Computed values

Crystal & Space group & System & Functional & Remark & γ_surf [J m-2] \\
\hline
Sr4Sb2O & I4mm, tetragonal & (100) facet, 4.9-Å-thick slab & SCAN+rVV10 & doubtful: it includes the strain energy of another functional's geometry & 0.70 \\
NbMo4 & I4/m, tetragonal & (100) facet, 7.1-Å-thick slab & HISS & doubtful: it includes the strain energy of another functional's geometry & 3.67 \\